## B-precovered Mo(110) (23.2 B per nm²) with adsorbed BF, simulation cell of 1.12 nm² in the surface plane
rev-vdW-DF2 results
minimum B-B bond length between adsorbate and surface: 1.91 Å
shortest B-Mo distance (adsorbate B, surface Mo): 2.75 Å
intramolecular B–F bond length of the adsorbed species: 1.35 Å

## BH2 adsorbed on Ir(111) precovered with 21.3 B per nm², 1.03 nm² cell
rev-vdW-DF2 results
remark: the search may have missed a lower arrangement of the layer
minimum B-B bond length between adsorbate and surface: 1.73 Å
intramolecular B–H bond length of the adsorbed species: 1.21 Å